r2SCAN meta-GGA run on Sr3Ca2Pd2 (space group C2/m) finished: interband ε2 at 0.5 eV = 59, interband ε2 at 0.75 eV = 50, interband ε2 at 1 eV = 40, interband ε2 at 1.25 eV = 24, interband ε2 at 1.5 eV = 15, interband ε2 at 2 eV = 6.8
r2SCAN meta-GGA run on WCr2Al (space group Fm-3m) finished: mean atoms-in-molecules (AIM) basin volume for W = 20.0 Å^3, mean atoms-in-molecules (AIM) basin volume for Cr = 12.7 Å^3, mean atoms-in-molecules (AIM) basin volume for Al = 9.2 Å^3
r2SCAN meta-GGA run on Y5GaAl2 (space group #140) finished: magnitude of e²qQ/h at the Al site = 2.83 MHz, highest ν_NQR(Al) = 0.777 MHz
r2SCAN meta-GGA run on Nb3Se5 (space group #1) finished: volume = 21 Å3/atom
r2SCAN meta-GGA run on SrMgPt (space group #129) finished: per-atom electron population of the occupied Pt(5d) states = 9.6, band center ε_5d − EF of occupied Pt states = -3.06 eV
r2SCAN meta-GGA run on CuSbF6 (space group #225) finished: shear modulus G = 16.4 GPa, Young's modulus of elasticity = 45.2 GPa, Poisson's ratio = 0.38, ρ = 3.79 g cm⁻³, bulk modulus −V(∂P/∂V) = 61.4 GPa, universal anisotropic index = 1.7
r2SCAN+rVV10 shifted to the HSE06 gap run on CsCuHgSe2 (space group #67) finished: theoretical E_onset − Eg = 0.58 eV, energy at which direct absorption first reaches 10 per micrometre = 2.94 eV, α at 589 nm (direct transitions only) = 0.00 per μm, ideal solar conversion efficiency of a 0.5 micron thick PV cell without phonon-assisted absorption = 7.2 %
HSE06 hybrid DFT run on Li3Mg2WO6 (space group #12) finished: theoretical smallest valence-to-conduction band separation at the same k-point = 1.86 eV
r2SCAN meta-GGA run on CaCrMnC2 (space group #119) finished: single-crystal elastic constant C11 = 255 GPa, single-crystal elastic constant C12 = 65.4 GPa, single-crystal elastic constant C13 = 42.7 GPa, single-crystal elastic constant C33 = 165 GPa, single-crystal elastic constant C44 = 14.8 GPa, single-crystal elastic constant C66 = 137 GPa
r2SCAN meta-GGA run on Sr3Ag3Ga8 (space group #71) finished: Fermi-level density of states = 0.32 per eV per atom
r2SCAN+U run on K4CuSi2O7 (space group #2) finished: maximum spin moment within an atomic sphere = 0.63 Bohr magnetons
r2SCAN meta-GGA run on Ti2Pd2Cu2InAl (space group #115) finished: per-atom electron population of the occupied In(5s) states = 1.2, band center ε_5s − EF of occupied In states = -6.58 eV, per-atom electron population of the occupied In(5p) states = 2.7, band center ε_5p − EF of occupied In states = -3.14 eV, per-atom electron population of the occupied Al(3p) states = 2.7, band center ε_3p − EF of occupied Al states = -3.27 eV
r2SCAN + SOC run on C10H7NO2 (space group #2) finished: bandgap (r2SCAN, SOC included) = 1.80 eV
r2SCAN meta-GGA run on NiPd6Au5 (space group #71) finished: magnetic moment = 0.1 μB/atom
r2SCAN+U+rVV10 run on TlYCo2Cl8 (space group #148) finished: distance to the convex hull = 78 meV/atom, ρ = 3.71 g cm⁻³, formation energy with SOC = -1.520 eV per atom
r2SCAN+U run on YMoF6 (space group R-3) finished: shear modulus G = 13.6 GPa, Young's modulus of elasticity = 23.0 GPa, Poisson's ratio = -0.16, ρ = 3.47 g cm⁻³, bulk modulus −V(∂P/∂V) = 3.0 GPa, universal anisotropic index = 9.1
r2SCAN meta-GGA run on WMoAl2 (space group #99) finished: density of states at the Fermi energy including spin-orbit interaction = 0.42 per eV per atom
r2SCAN shifted to the HSE06 gap run on Y2Ti2O7 (space group #12) finished: energy at which direct absorption first reaches 1 per micrometre = 5.74 eV, theoretical E_onset − Eg = 0.08 eV, energy at which direct absorption first reaches 10 per micrometre = 5.81 eV, α at 589 nm (direct transitions only) = 0.00 per μm, ideal solar conversion efficiency of a 0.5 micron thick PV cell without phonon-assisted absorption = 0.0 %
r2SCAN meta-GGA run on MgPdAs (space group #129) finished: interband ε2 at 0.5 eV = 28, interband ε2 at 0.75 eV = 27, interband ε2 at 1 eV = 20, interband ε2 at 1.25 eV = 14, interband ε2 at 1.5 eV = 7.7, interband ε2 at 2 eV = 3.3
r2SCAN meta-GGA run on BaPt2Zn5 (space group #71) finished: ΔEf = -0.5 eV per atom
r2SCAN meta-GGA run on LaY2Rh (space group #62) finished: volume = 29 Å3/atom
r2SCAN meta-GGA run on SrNbO2N (space group #108) finished: electron effective mass for density of states calculations = 1.2 m_e, electron effective density of states (Nc) at 300 K = 3.3e+19 cm⁻³, energy offset of the second conduction band from the first = 1.34 eV, hole eff. mass = 0.57 m_e, mh* (DOS) = 5.9 m_e, Nv at 300 K = 3.6e+20 cm⁻³
r2SCAN meta-GGA run on MnCoRuSb (space group F-43m) finished: single-crystal elastic constant C11 = 246 GPa, single-crystal elastic constant C12 = 158 GPa, single-crystal elastic constant C44 = 108 GPa
r2SCAN meta-GGA run on CeNiRu2B2 (space group #65) finished: Fermi-level DOS projected onto Ce 5d orbitals (per eV per Ce atom) = 0.43, Fermi-level DOS projected onto Ce 4f orbitals (per eV per Ce atom) = 1.58, Fermi-level DOS projected onto Ni 3d orbitals (per eV per Ni atom) = 0.30, Fermi-level DOS projected onto Ru 4d orbitals (per eV per Ru atom) = 0.25, Fermi-level DOS projected onto B 2p orbitals (per eV per B atom) = 0.19